First-principles data

Formula, Space group, Case, Functional, Remark, Result, measured
Sn2SSeTe2, #156, -, r2SCAN+rVV10, -, average volume per atom 28.2 Å³/atom, -
TlAlO2, #227, -, DFT (PBE), -, crystal density 6.624 g cm⁻³; average nearest-neighbor distance 2.150 Å; unit-cell parameter a 8.083 Å; mean bond length between the Tl site and its 20 nearest neighbours 3.411 Å, -
CaB6, Pm-3m, -, MACE-MPA-0 (machine-learned potential), -, isotropic aggregate VP 9.513 km s⁻¹; aggregate shear-wave velocity VS 4.779 km s⁻¹; elastic-constant Debye temperature TD 739.2 K, Debye temperature = 1085 K
ordered Sn1.5Ge1.5N4, #146, -, DFT (PBEsol), -, effective mass of electrons 0.13 m_e, -
Heusler MnCo2Ga, Fm-3m, -, DFT-LDA, -, magnetic moment 1.04 μB/atom, "saturation moment per atom = 1.01 μB (L21, spontaneous magnetisation at 4.2 or 5 K)"
CsCl-type CsBr, Pm-3m, -, PET-MAD-S 1.6 (machine-learned potential), -, average volume per atom 40.4 Å³/atom, -
trigonal Te, P3221, -0.8% uniaxial strain along [11-20], WC, -, E(ε) − E(0) 0.304 meV atom⁻¹; σ_uniaxial (tensile > 0) -0.378 GPa, -
ordered Hf0.5Zr0.5O2, #11, in the unit cell of HfTiO4, DFT (r2SCAN), -, ε(0) 7.0, "Hf0.5Zr0.5O2 (alloy): static permittivity = 61 (10 nm film, 1 kHz, zero bias, oxygen-deficient (0.1 s ozone dose), mixed orthorhombic/tetragonal, small-signal capacitance)"
Al2NP, #156, "ε_[1-100] = -2.4%, uniaxial", PET-OMAD-S (machine-learned potential), without LO-TO splitting, highest Γ-point phonon frequency 625 cm-1, -
SnPb3Se2Te2, C2/m, -, DFT (PBEsol), -, average volume per atom 30.2 Å³/atom, -
SrCaSn2O6, #123, -, DFT (PBE), -, average volume per atom 13.7 Å³/atom, -
Cd2HgZnTe4, P3m1, -, DFT (r2SCAN), -, crystal density 6.178 g cm⁻³; average nearest-neighbor distance 2.771 Å; unit-cell parameter a 4.548 Å; cell parameter along the c axis 15.03 Å; mean bond length between the Te site and its 4 nearest neighbours 2.797 Å, -